formula  case  theory  remark  result
a-InZnO (In:Zn = 5:1)  O atom (bonded to 2 In and 2 Zn; 3.19 Å from the defect) at an O vacancy (charge 0; the missing O was bonded to 2 In and 1 Zn; nearest metals Zn at 1.7 Å, In at 2.1 Å, In at 2.5 Å, Zn at 2.7 Å and In at 3.0 Å)  LAK on r2SCAN geometries  such values missed their lab check; a learned potential made the glass; it may ionize in a larger cell  NQCC C_Q for ¹⁷O -2.92 MHz
a-In–Ga–Zn–O with cation ratio In:Ga:Zn = 1:3:2  O atom (bonded to 2 Ga and 1 Zn; 3.87 Å from the defect) at an O vacancy (charge +2; the missing O was bonded to 3 Ga; nearest metals Ga at 1.9 Å, Ga at 2.1 Å, Ga at 2.4 Å, Ga at 3.3 Å and Ga at 3.3 Å)  HSE06 on r2SCAN geometries  such values missed their lab check; a learned potential made the glass; includes a lasting rearrangement of the glass  NQCC C_Q for ¹⁷O 5.69 MHz
a-InZnO (In:Zn = 2:1)  O atom (bonded to 2 In and 2 Zn at 2.00 to 2.13 Å), sample 8, generated by quenching, no defect introduced  r2SCAN with semicore states  such values missed their lab check; a learned potential made the glass  NQCC C_Q for ¹⁷O -2.63 MHz
a-InGaO (In:Ga = 3:1)  O atom (bonded to 4 In; 3.76 Å from the defect) at interstitial H (charge +1; as a hydroxyl; nearest metals Ga at 2.5 Å, In at 2.6 Å, In at 2.9 Å, In at 3.0 Å and In at 3.1 Å)  HSE06 on r2SCAN geometries  such values missed their lab check; a learned potential made the glass; the sign means little, as η is near 1  NQCC C_Q for ¹⁷O 2.17 MHz
a-In–Ga–Zn–O with cation ratio In:Ga:Zn = 1:2:1  O atom (bonded to 2 In and 1 Zn; 3.22 Å from the defect) at an O vacancy (charge +2; the missing O was bonded to 2 Ga and 2 Zn; nearest metals Ga at 2.1 Å, Zn at 2.2 Å, Zn at 2.5 Å, Ga at 2.6 Å and Ga at 3.4 Å)  r2SCAN meta-GGA  such values missed their lab check; a learned potential made the glass  NQCC C_Q for ¹⁷O 5.11 MHz; EFG asymmetry parameter η 0.35
a-In–Ga–Zn–O with cation ratio In:Ga:Zn = 5:1:3  O atom (bonded to 2 In and 2 Zn; 4.00 Å from the defect) at interstitial H (charge -1; as H on metal; nearest metals In at 1.8 Å, In at 2.0 Å, Zn at 2.5 Å, Zn at 2.7 Å and In at 2.9 Å)  HSE06 on r2SCAN geometries  such values missed their lab check; a learned potential made the glass; usually not the lowest form at this charge  NQCC C_Q for ¹⁷O 3.70 MHz
a-In–Ga–Zn–O with cation ratio In:Ga:Zn = 1:4:1  O atom (bonded to 1 In and 2 Ga; 2.54 Å from the defect) at an O vacancy holding one H (charge -1; as H on metal; the missing O was bonded to 1 In and 3 Ga; nearest metals Ga at 1.8 Å, Ga at 2.0 Å, In at 2.5 Å, Ga at 2.5 Å and Ga at 3.1 Å)  LAK on r2SCAN geometries  such values missed their lab check; a learned potential made the glass; metals trap two of the electrons, and in HSE06 such forms are almost never as stable as charge +1  NQCC C_Q for ¹⁷O 5.49 MHz
a-InGaO (In:Ga = 1:1)  O atom (bonded to 2 In and 1 Ga at 1.81 to 2.16 Å), sample 5, generated by quenching, no defect introduced  LAK on r2SCAN geometries  such values missed their lab check; a learned potential made the glass  NQCC C_Q for ¹⁷O -4.00 MHz
amorphous In-Ga-Zn oxide (In:Ga:Zn = 10:1:1)  O atom (bonded to 4 In; 2.78 Å from the defect) at interstitial H (charge +1; as a hydroxyl; nearest metals Zn at 2.5 Å, In at 2.7 Å, In at 2.8 Å, In at 2.8 Å and In at 3.4 Å)  LAK on r2SCAN geometries  such values missed their lab check; a learned potential made the glass  NQCC C_Q for ¹⁷O 2.98 MHz
a-GaZnO (Ga:Zn = 1:1)  O atom (bonded to 2 Ga and 1 Zn; 3.00 Å from the defect) at interstitial H (charge +1; as a hydroxyl; nearest metals Ga at 2.4 Å, Ga at 2.4 Å, Zn at 2.5 Å, Zn at 2.6 Å and Zn at 2.9 Å)  LAK on r2SCAN geometries  such values missed their lab check; a learned potential made the glass  NQCC C_Q for ¹⁷O -5.20 MHz
a-InGaO (In:Ga = 1:5)  O atom (neighbours Ga at 1.82 Å (which has 4 O), Ga at 1.97 Å (4 O), In at 2.10 Å (5 O); 2.28 Å from the defect) at an O vacancy (charge +2; the missing O was bonded to 1 In and 2 Ga; nearest metals Ga at 2.2 Å, In at 2.3 Å, Ga at 2.7 Å, Ga at 2.9 Å and Ga at 3.3 Å)  r2SCAN meta-GGA  such values missed their lab check; a learned potential made the glass  NQCC C_Q for ¹⁷O 7.09 MHz; EFG asymmetry parameter η 0.21
a-In–Ga–Zn–O with cation ratio In:Ga:Zn = 3:1:1  O atom (bonded to 4 In; 3.43 Å from the defect) at an O vacancy (charge +2; the missing O was bonded to 3 In; nearest metals In at 2.2 Å, In at 2.5 Å, In at 3.1 Å, Ga at 3.5 Å and In at 3.5 Å)  LAK on r2SCAN geometries  such values missed their lab check; a learned potential made the glass  NQCC C_Q for ¹⁷O -1.72 MHz
a-GaZnO (Ga:Zn = 1:5)  O atom (bonded to 3 Zn; 3.16 Å from the defect) at interstitial H (charge -1; as a hydroxyl; nearest metals Ga at 2.4 Å, Zn at 2.6 Å, Zn at 2.7 Å, Zn at 2.8 Å and Zn at 2.8 Å)  LAK on r2SCAN geometries  such values missed their lab check; a learned potential made the glass; metals trap two of the electrons, and in HSE06 such forms are almost never as stable as charge +1; includes a lasting rearrangement of the glass  NQCC C_Q for ¹⁷O 3.64 MHz
amorphous In-Ga oxide (In:Ga = 1:2)  O atom (bonded to 1 In and 3 Ga; 3.56 Å from the defect) at an O vacancy holding one H (charge -1; as H on metal; the missing O was bonded to 1 In and 2 Ga; nearest metals Ga at 1.7 Å, Ga at 1.9 Å, In at 2.2 Å, In at 3.2 Å and Ga at 3.5 Å)  LAK on r2SCAN geometries  such values missed their lab check; a learned potential made the glass; the structure isn't a minimum in HSE06; metals trap two of the electrons, and in HSE06 such forms are almost never as stable as charge +1  NQCC C_Q for ¹⁷O 4.01 MHz
amorphous In-Ga-Zn oxide (In:Ga:Zn = 2:3:1)  O atom (bonded to 1 In and 2 Ga; 3.90 Å from the defect) at interstitial H (charge -1; as a hydroxyl; nearest metals Zn at 2.3 Å, Ga at 2.5 Å, In at 2.7 Å, In at 3.0 Å and Ga at 3.1 Å)  LAK on r2SCAN geometries  such values missed their lab check; a learned potential made the glass; it may ionize in a larger cell; metals trap two of the electrons, and in HSE06 such forms are almost never as stable as charge +1; includes a lasting rearrangement of the glass  NQCC C_Q for ¹⁷O 2.70 MHz
glassy InGaZnO₄  O atom (bonded to 1 In, 1 Ga and 1 Zn; 2.23 Å from the defect) at an O vacancy with one H 4.0 Å away (charge -1; as H on metal; the missing O was bonded to 1 In, 1 Ga and 1 Zn; the metals nearest to the vacant site are Ga at 1.4 Å, In at 1.7 Å, Zn at 2.2 Å, Zn at 3.3 Å and In at 3.5 Å)  LAK on r2SCAN geometries  such values missed their lab check; a learned potential made the glass; metals trap two of the electrons, and in HSE06 such forms are almost never as stable as charge +1  NQCC C_Q for ¹⁷O 5.32 MHz
amorphous In-Zn oxide (In:Zn = 1:1)  O atom (bonded to 4 Zn at 1.93 to 2.11 Å), defect-free, quenched sample 5  LAK on r2SCAN geometries  such values missed their lab check; a learned potential made the glass  NQCC C_Q for ¹⁷O -3.61 MHz
a-GaZnO (Ga:Zn = 5:1)  O atom (bonded to 2 Ga and 1 Zn at 1.83 to 1.91 Å) (the higher in coupling of 2 such), sample 6, generated by quenching, no defect introduced  r2SCAN with semicore states  such values missed their lab check; a learned potential made the glass  NQCC C_Q for ¹⁷O 5.09 MHz
a-InZnO (In:Zn = 1:3)  O atom (bonded to 1 In and 3 Zn at 1.95 to 2.09 Å), sample 7, generated by quenching, no defect introduced  r2SCAN with semicore states  such values missed their lab check; a learned potential made the glass  NQCC C_Q for ¹⁷O 2.16 MHz
a-GaZnO (Ga:Zn = 2:1)  O atom (bonded to 2 Ga and 1 Zn; 3.06 Å from the defect) at interstitial H (charge -1; as a hydroxyl; nearest metals Ga at 2.5 Å, Zn at 2.5 Å, Ga at 2.5 Å, Ga at 2.7 Å and Ga at 2.8 Å)  r2SCAN meta-GGA  such values missed their lab check; a learned potential made the glass; metals trap two of the electrons  NQCC C_Q for ¹⁷O 5.34 MHz; EFG asymmetry parameter η 0.55
a-In–Ga–Zn–O with cation ratio In:Ga:Zn = 4:1:1  O atom (bonded to 3 In and 1 Ga; 3.29 Å from the defect) at an O vacancy holding one H (charge +1; as H on metal; the missing O was bonded to 3 In and 1 Zn; nearest metals In at 2.2 Å, In at 2.3 Å, Zn at 2.5 Å, In at 2.6 Å and Ga at 3.3 Å)  LAK on r2SCAN geometries  such values missed their lab check; a learned potential made the glass; the sign means little, as η is near 1  NQCC C_Q for ¹⁷O -1.95 MHz
a-In–Ga–Zn–O with cation ratio In:Ga:Zn = 2:1:3  O atom (bonded to 2 Ga and 2 Zn; 3.20 Å from the defect) at interstitial H (charge +1; as a hydroxyl; nearest metals Zn at 2.3 Å, Zn at 2.5 Å, Zn at 2.5 Å, Zn at 2.6 Å and Ga at 2.8 Å)  r2SCAN meta-GGA  such values missed their lab check; a learned potential made the glass; the sign means little, as η is near 1  NQCC C_Q for ¹⁷O -2.83 MHz; EFG asymmetry parameter η 0.95
amorphous Ga2O3  O atom (bonded to 3 Ga; 2.67 Å from the defect) at an O vacancy holding one H (charge +1; as H on metal; the missing O was bonded to 3 Ga; nearest metals Ga at 1.9 Å, Ga at 2.1 Å, Ga at 2.1 Å, Ga at 3.0 Å and Ga at 3.2 Å)  r2SCAN meta-GGA  such values missed their lab check; a learned potential made the glass  NQCC C_Q for ¹⁷O 5.36 MHz; EFG asymmetry parameter η 0.80
a-InZnO (In:Zn = 1:2)  O atom (bonded to 4 Zn; 3.71 Å from the defect) at interstitial H (charge -1; as a hydroxyl; nearest metals Zn at 2.5 Å, Zn at 2.7 Å, In at 2.8 Å, Zn at 2.8 Å and In at 3.1 Å)  LAK on r2SCAN geometries  such values missed their lab check; a learned potential made the glass; it may ionize in a larger cell; metals trap two of the electrons, and in HSE06 such forms are almost never as stable as charge +1; includes a lasting rearrangement of the glass  NQCC C_Q for ¹⁷O -1.11 MHz
a-InZnO (In:Zn = 1:5)  O atom (bonded to 1 In and 3 Zn at 2.00 to 2.08 Å), sample 6, generated by quenching, no defect introduced  LAK on r2SCAN geometries  such values missed their lab check; a learned potential made the glass  NQCC C_Q for ¹⁷O -2.25 MHz
a-In–Ga–Zn–O with cation ratio In:Ga:Zn = 5:1:6  O atom (bonded to 2 In and 2 Zn; 4.00 Å from the defect) at interstitial H (charge -1; as a hydroxyl; nearest metals Zn at 2.4 Å, Zn at 2.4 Å, In at 2.6 Å, In at 2.7 Å and Ga at 3.1 Å)  HSE06 on r2SCAN geometries  such values missed their lab check; a learned potential made the glass; it may ionize in a larger cell; metals trap two of the electrons, and in HSE06 such forms are almost never as stable as charge +1  NQCC C_Q for ¹⁷O -3.03 MHz
amorphous In-Ga-Zn oxide (In:Ga:Zn = 2:1:2)  O atom (bonded to 3 In; 3.10 Å from the defect) at an O vacancy holding one H (charge +1; as H on metal; the missing O was bonded to 1 In, 1 Ga and 1 Zn; nearest metals Ga at 1.7 Å, In at 2.3 Å, Zn at 2.4 Å, In at 3.3 Å and Zn at 3.3 Å)  r2SCAN meta-GGA  such values missed their lab check; a learned potential made the glass  NQCC C_Q for ¹⁷O 4.19 MHz; EFG asymmetry parameter η 0.71
glassy In₂O₃  O atom (bonded to 4 In; 2.84 Å from the defect) at an O vacancy holding two H (charge +2; as one H on metal and a hydroxyl; the missing O was bonded to 3 In; nearest metals In at 2.2 Å, In at 2.3 Å, In at 2.4 Å, In at 3.2 Å and In at 3.2 Å)  HSE06 on r2SCAN geometries  such values missed their lab check; a learned potential made the glass  NQCC C_Q for ¹⁷O -2.47 MHz
a-In–Ga–Zn–O with cation ratio In:Ga:Zn = 3:1:2  O atom (bonded to 3 In and 1 Ga; 2.91 Å from the defect) at interstitial H (charge -1; as H on metal; nearest metals Ga at 1.7 Å, In at 1.9 Å, In at 2.3 Å, Zn at 3.2 Å and Ga at 3.5 Å)  HSE06 on r2SCAN geometries  such values missed their lab check; a learned potential made the glass; usually not the lowest form at this charge; the sign means little, as η is near 1  NQCC C_Q for ¹⁷O -2.78 MHz
a-InGaO (In:Ga = 2:1)  O atom (bonded to 2 In and 2 Ga at 1.90 to 2.28 Å), sample 8, generated by quenching, no defect introduced  LAK on r2SCAN geometries  such values missed their lab check; a learned potential made the glass  NQCC C_Q for ¹⁷O -3.43 MHz
amorphous Ga-Zn oxide (Ga:Zn = 1:2)  O atom (bonded to 1 Ga and 3 Zn; 2.81 Å from the defect) at an O vacancy holding one H (charge +1; as H on metal; the missing O was bonded to 4 Zn; nearest metals Zn at 1.7 Å, Zn at 2.0 Å, Zn at 2.2 Å, Zn at 2.7 Å and Zn at 3.2 Å)  HSE06 on r2SCAN geometries  such values missed their lab check; a learned potential made the glass  NQCC C_Q for ¹⁷O -3.43 MHz
amorphous In-Ga-Zn oxide (In:Ga:Zn = 1:3:6)  O atom (bonded to 1 Ga and 3 Zn; 3.25 Å from the defect) at an O vacancy holding one H (charge +1; as H on metal; the missing O was bonded to 4 Zn; nearest metals Zn at 1.8 Å, Zn at 2.1 Å, Zn at 2.7 Å, Zn at 2.8 Å and Ga at 3.5 Å)  HSE06 on r2SCAN geometries  such values missed their lab check; a learned potential made the glass  NQCC C_Q for ¹⁷O 1.64 MHz